DFT results

LAK on r2SCAN geometries run on amorphous In-Ga-Zn oxide (In:Ga:Zn = 3:1:1), H atom (neighbours Zn at 1.68 Å (which has 4 O), In at 1.79 Å (4 O); nearest O at 2.44 and 2.48 Å) at an O vacancy holding one H (charge +1; as H on metal; the missing O was bonded to 2 In and 2 Zn; nearest metals Zn at 1.5 Å, In at 2.2 Å, In at 2.3 Å, Zn at 2.3 Å and Zn at 3.4 Å) (remark: such values missed their lab check, which had only other elements; a learned potential made the glass) finished: quadrupole coupling C_Q of ²H = 0.053 MHz, field-gradient asymmetry η = 0.65